With rev-vdW-DF2//r²SCAN+rVV10, we obtain for the etch step (*O)Si(OH)3 + H2O(g) → *OH + Si(OH)4(g) (H2O breaking the last Si-O back bond; once the site has reacted with 1 H2O) on α-quartz SiO<sub>2</sub>(0001) surface with 9.7 geminal OH groups per nm² (A<sub>cell</sub> = 1.44 nm²) (remark: not checked against measurements; a better way to the gas may need less) a desorption energy of the gaseous product of 1.39 eV.